DFT results

[DFT-HSE06] CaIrP, (100)-oriented slab, around 8 Å in thickness, indices relative to the ordered structure's axes: vacuum work function = 3.31 eV
[DFT (LDA)] AuCu4(110) (space group I4/mmm), film thickness 3.8 Å: vacuum work function = 5.27 eV